Computed values

- vdW heterostructure of one WS2 layer atop two MoS2 layers stacked AbA BaB AbA, sites labeled bottom to top, uppercase for anions and lowercase for cations, strained to the same lattice parameter: HSE06-D3(BJ) on r²SCAN+rVV10 geometries (remark: not checked against measurements) out-of-plane potential difference (top minus bottom, in vacuum) 23.8 mV, out-of-plane dipole moment per unit area P_2D (positive upward) 0.211 pC/m
- a stack of α-In2Se3-type In2S3 (fourfold side up), α-In2Se3-type In2S3 (fourfold side down) and α-In2Se3-type In2S3 (fourfold side down) (bottom to top) in AcBbA BaAcB AbBcA stacking, sites lettered from the bottom, anions in capitals: DFT-LDA (remark: not checked against measurements; rough, as the gap is nearly or fully closed) out-of-plane potential difference (top minus bottom, in vacuum) -1101.9 mV, out-of-plane dipole moment per unit area P_2D (positive upward) -9.756 pC/m
- parallel bilayer of GaSe-type AlS on H-MoTe2 in AbA AbbA stacking, sites labeled bottom to top, uppercase for anions and lowercase for cations, strained to the same lattice parameter: optB86b-vdW (remark: not checked against measurements) out-of-plane potential difference (top minus bottom, in vacuum) 25.7 mV
- a parallel bilayer of MoS2 in AbA BcB stacking, under a vertical pressure of 4 GPa, sites lettered from the bottom, anions in capitals: rev-vdW-DF2 (remark: not checked against measurements) out-of-plane potential difference (top minus bottom, in vacuum) -112.1 mV, rigid-layer shear mode frequency 34.8 cm⁻¹, LB mode frequency (rigid-layer approximation) 58.7 cm⁻¹, splitting between the two highest valence bands at K 126 meV, site-averaged interlayer electrostatic potential difference φ_upper − φ_lower -108.8 mV
- monolayer ZrS2 on monolayer H-MoTe2 in antiparallel AbA BaC stacking, sites labeled bottom to top, uppercase for anions and lowercase for cations, strained to the same lattice parameter: rev-vdW-DF2 in Quantum ESPRESSO on VASP's geometries (remark: not checked against measurements; rough, as the gap is nearly or fully closed) out-of-plane potential difference (top minus bottom, in vacuum) -418.9 mV
- bilayer 3R-MoSe2 with stacking sequence AbA-BcB from bottom to top, +2% equibiaxial strain, bottom-up stacking notation, uppercase anions: optB86b-vdW (remark: not checked against measurements) out-of-plane potential difference (top minus bottom, in vacuum) -60.1 mV, rigid-layer shear mode frequency 18.2 cm⁻¹, LB mode frequency (rigid-layer approximation) 29.8 cm⁻¹, splitting between the two highest valence bands at K 65 meV, site-averaged interlayer electrostatic potential difference φ_upper − φ_lower -57.7 mV
- 180°-twisted HfS2 bilayer with AbC AcB stacking, +2% equibiaxial strain, bottom-up stacking notation, uppercase anions: rev-vdW-DF2 in Quantum ESPRESSO on VASP's geometries (remark: not checked against measurements) out-of-plane potential difference (top minus bottom, in vacuum) 25.6 mV
- monolayer H-WSTe (S-W-Te from bottom to top) on monolayer MoSe2 with AbA BaB stacking, sites labeled bottom to top, uppercase for anions and lowercase for cations, strained to the same lattice parameter: optB86b-vdW (remark: not checked against measurements) out-of-plane potential difference (top minus bottom, in vacuum) 1384.8 mV, rigid-layer shear mode frequency 15.4 cm⁻¹, LB mode frequency (rigid-layer approximation) 29.0 cm⁻¹
- 4-layer stack of H-MoTe2 in AbA BaB AbA BaB stacking, stacking written from the bottom layer up, anion sites capitalized: HSE06-D3(BJ) on r²SCAN+rVV10 geometries (remark: not checked against measurements) out-of-plane potential difference (top minus bottom, in vacuum) 0.0 mV, out-of-plane dipole moment per unit area P_2D (positive upward) 0.000 pC/m
- antiparallel bilayer of PtSe2 on ZrS2 in AbC CbA stacking, sites labeled bottom to top, uppercase for anions and lowercase for cations, strained to the same lattice parameter: optB86b-vdW (remark: not checked against measurements) out-of-plane potential difference (top minus bottom, in vacuum) 245.3 mV
- antiparallel bilayer of GaSe-type AlTe on InSe in AbbA CbbC stacking, sites labeled bottom to top, uppercase for anions and lowercase for cations, strained to the same lattice parameter: HSE06-D3(BJ) on r²SCAN+rVV10 geometries (remark: not checked against measurements) out-of-plane potential difference (top minus bottom, in vacuum) 89.3 mV
- parallel bilayer of SnSe2 on ZrSe2 in AbC CaB stacking, sites labeled bottom to top, uppercase for anions and lowercase for cations, strained to the same lattice parameter: rev-vdW-DF2 (remark: not checked against measurements) out-of-plane potential difference (top minus bottom, in vacuum) 126.6 mV
- antiparallel bilayer of PtSe2 on SnS2 in AbC CbA stacking, sites labeled bottom to top, uppercase for anions and lowercase for cations, strained to the same lattice parameter: optB86b-vdW (remark: not checked against measurements) out-of-plane potential difference (top minus bottom, in vacuum) -13.9 mV
- single-layer ZrS2 stacked on single-layer GaSe in the parallel AbbA CaB arrangement, sites labeled bottom to top, uppercase for anions and lowercase for cations, strained to the same lattice parameter: rev-vdW-DF2 (remark: not checked against measurements) out-of-plane potential difference (top minus bottom, in vacuum) -4.3 mV, rigid-layer shear mode frequency 12.4 cm⁻¹, LB mode frequency (rigid-layer approximation) 31.2 cm⁻¹
- a bilayer of MoSSe (S-Mo-Se from the bottom) in AbA BaB stacking, sites lettered from the bottom, anions in capitals: optB86b-vdW (remark: not checked against measurements) out-of-plane potential difference (top minus bottom, in vacuum) 1396.1 mV, rigid-layer shear mode frequency 19.5 cm⁻¹, LB mode frequency (rigid-layer approximation) 33.9 cm⁻¹
- 5-layer stack of WS2 in AbA CaC BcB CbC BaB stacking, stacking written from the bottom layer up, anion sites capitalized: HSE06-D3(BJ) on r²SCAN+rVV10 geometries (remark: not checked against measurements) out-of-plane potential difference (top minus bottom, in vacuum) 49.7 mV, out-of-plane dipole moment per unit area P_2D (positive upward) 0.440 pC/m
- a parallel bilayer of PtSe2 on HfS2 in AbC BcA stacking, sites lettered from the bottom, anions in capitals, strained to a common lattice: optB86b-vdW (remark: not checked against measurements) out-of-plane potential difference (top minus bottom, in vacuum) 33.9 mV, rigid-layer shear mode frequency 12.1 cm⁻¹, LB mode frequency (rigid-layer approximation) 27.6 cm⁻¹
- 180°-twisted SnS2 bilayer with AbC AcB stacking, P = 4 GPa along the layer normal, ABC notation starting at the bottom, uppercase for anion sites: HSE06-D3(BJ) on r²SCAN+rVV10 geometries (remark: not checked against measurements) out-of-plane potential difference (top minus bottom, in vacuum) 37.1 mV
- parallel bilayer of SnS2 on H-MoTe2 in AbA BcA stacking, sites labeled bottom to top, uppercase for anions and lowercase for cations, strained to the same lattice parameter: optB86b-vdW (remark: not checked against measurements) out-of-plane potential difference (top minus bottom, in vacuum) -299.4 mV, rigid-layer shear mode frequency 20.1 cm⁻¹, LB mode frequency (rigid-layer approximation) 30.7 cm⁻¹
- bilayer of WSSe (S-W-Se from the bottom) on MoSSe (Se-Mo-S from the bottom) in AbA AbA stacking, sites labeled bottom to top, uppercase for anions and lowercase for cations, strained to the same lattice parameter: HSE06-D3(BJ) on r²SCAN+rVV10 geometries (remark: not checked against measurements) out-of-plane potential difference (top minus bottom, in vacuum) -25.7 mV
- an antiparallel bilayer of ZrSe2 on GaSe midway between AbbA BaC and AbbA CbA stacking, sites lettered from the bottom, anions in capitals, strained to a common lattice: rev-vdW-DF2 (remark: not checked against measurements) out-of-plane potential difference (top minus bottom, in vacuum) -90.5 mV
- an antiparallel bilayer of PtS2 in AbC AcB stacking, under a vertical pressure of 8 GPa, sites lettered from the bottom, anions in capitals: rev-vdW-DF2 (remark: not checked against measurements) out-of-plane potential difference (top minus bottom, in vacuum) 180.4 mV, rigid-layer shear mode frequency 35.1 cm⁻¹, LB mode frequency (rigid-layer approximation) 63.0 cm⁻¹, site-averaged interlayer electrostatic potential difference φ_upper − φ_lower 163.7 mV
- monolayer PtS2 on monolayer H-MoTe2 in antiparallel AbA BaC stacking, sites labeled bottom to top, uppercase for anions and lowercase for cations, strained to the same lattice parameter: rev-vdW-DF2 (remark: not checked against measurements) out-of-plane potential difference (top minus bottom, in vacuum) -334.6 mV, rigid-layer shear mode frequency 16.8 cm⁻¹, LB mode frequency (rigid-layer approximation) 28.9 cm⁻¹
- parallel bilayer of boron phosphide on MoS2 in AbA Ab stacking, sites labeled bottom to top, uppercase for anions and lowercase for cations, strained to the same lattice parameter: optB86b-vdW (remark: not checked against measurements) out-of-plane potential difference (top minus bottom, in vacuum) 145.3 mV
- a parallel bilayer of WSi2N4 on MoSi2N4 in AbBcBbA CaAbAaC stacking, sites lettered from the bottom, anions in capitals, strained to a common lattice: optB86b-vdW (remark: not checked against measurements) out-of-plane potential difference (top minus bottom, in vacuum) -138.2 mV, rigid-layer shear mode frequency 16.4 cm⁻¹, LB mode frequency (rigid-layer approximation) 30.3 cm⁻¹
- an antiparallel bilayer of H-WTe2 on H-MoTe2 in AbA BaB stacking, sites lettered from the bottom, anions in capitals, strained to a common lattice: rev-vdW-DF2 (remark: not checked against measurements) out-of-plane potential difference (top minus bottom, in vacuum) 43.6 mV, rigid-layer shear mode frequency 17.2 cm⁻¹, LB mode frequency (rigid-layer approximation) 25.3 cm⁻¹
- 3-layer stack of InSe in AbbA BccB CbbC stacking, stacking written from the bottom layer up, anion sites capitalized: HSE06-D3(BJ) on r²SCAN+rVV10 geometries (remark: not checked against measurements) out-of-plane potential difference (top minus bottom, in vacuum) 0.0 mV, out-of-plane dipole moment per unit area P_2D (positive upward) 0.000 pC/m
- parallel bilayer of CdI2-type PbCl2 on InSe in AbbA BcA stacking, sites labeled bottom to top, uppercase for anions and lowercase for cations, strained to the same lattice parameter: optB86b-vdW (remark: not checked against measurements) out-of-plane potential difference (top minus bottom, in vacuum) 83.0 mV, rigid-layer shear mode frequency 13.0 cm⁻¹, LB mode frequency (rigid-layer approximation) 24.2 cm⁻¹
- a bilayer of MoSSe (Se-Mo-S from the bottom) on WSe2 in AbA CbC stacking, sites lettered from the bottom, anions in capitals, strained to a common lattice: HSE06-D3(BJ) on r²SCAN+rVV10 geometries (remark: not checked against measurements) out-of-plane potential difference (top minus bottom, in vacuum) -789.3 mV
- 180°-twisted HfSe2 bilayer with AbC AcB stacking, P = 8 GPa along the layer normal, ABC notation starting at the bottom, uppercase for anion sites: rev-vdW-DF2 (remark: not checked against measurements) out-of-plane potential difference (top minus bottom, in vacuum) 94.9 mV, rigid-layer shear mode frequency 25.0 cm⁻¹, LB mode frequency (rigid-layer approximation) 56.9 cm⁻¹, site-averaged interlayer electrostatic potential difference φ_upper − φ_lower 71.0 mV
- bilayer of α-In2Se3-type Ga2Se3 (fourfold side down) in AbBcA BcCaB stacking, stacking written from the bottom layer up, anion sites capitalized: HSE06-D3(BJ) on r²SCAN+rVV10 geometries (remark: not checked against measurements) out-of-plane potential difference (top minus bottom, in vacuum) -2604.2 mV
- a parallel bilayer of SnS2 on GaS in AbbA AbC stacking, sites lettered from the bottom, anions in capitals, strained to a common lattice: HSE06-D3(BJ) on r²SCAN+rVV10 geometries (remark: not checked against measurements) out-of-plane potential difference (top minus bottom, in vacuum) -10.8 mV